Simulation summary

## LaInZnTeSe2 [Pm]
AM05+U results
remark: doubtful: it includes the strain energy of another functional's geometry
ΔE$_{mix}$ vs. P21/m LaInZnTe$_{3}$ and P21/m LaInZnSe$_{3}$: 0.862 meV/atom